| Compound | Symmetry | System | Theory | Remark | Result |
|---|---|---|---|---|---|
| 4H-silicon carbide | - | Ti atom occupying a Si lattice site complexed with a H interstitial defect (Ti_Si–H_i), on the quasi-cubic site of Si, net spin 1 μB at charge 0 and 0 μB at charge -1, in a metastable form at charge 0 | HSE | one charge is never the lowest (negative U) | mass-weighted displacement ΔQ between the charge states (0/-1) 1.14 amu^½ Å; largest displacement of an atom between the charge states (0/-1) 0.13 Å |
| monoclinic HfO2 | P21/c | Sr on Hf's site next to a vacancy of O, on the O site with 3 Hf neighbours at a mean 2.08 Å, net spin 1 μB at charge -1 and 0 μB at charge -2 | r²SCAN | - | mass-weighted displacement ΔQ between the charge states (-1/-2) 2.83 amu^½ Å; largest displacement of an atom between the charge states (-1/-2) 0.15 Å |
| magnesium oxide (MgO) | Fm-3m | Tc atom occupying a Mg lattice site (Tc_Mg), net spin 2 μB at charge +3 and 3 μB at charge +2 | DD-r2SCAN | - | mass-weighted displacement ΔQ between the charge states (+3/+2) 1.06 amu^½ Å; largest displacement of an atom between the charge states (+3/+2) 0.09 Å |
| silicon substituting for hafnium near the interface of amorphous HfO2 on amorphous InGaZn4O7 | - | 2.5 Å into the amorphous HfO2 from interface 1, at a site bonded to 7 O | HSE | one site in one model; includes a wider rearrangement of the stack; involves a charge at which the stack's own anions bond to each other; not converged with the cell's size; this method missed its lab check; includes rebonding | mass-weighted displacement ΔQ between the charge states (+2/0) 20.3 amu^½ Å |
| cubic yttrium oxide | - | Zr atom occupying an Y lattice site (Zr_Y), on the Y site with 6 O neighbours at a mean 2.28 Å, net spin 1 μB at charge 0 and 0 μB at charge -1, in a metastable form at charge -1 | HISS | - | mass-weighted displacement ΔQ between the charge states (0/-1) 3.99 amu^½ Å; largest displacement of an atom between the charge states (0/-1) 0.26 Å |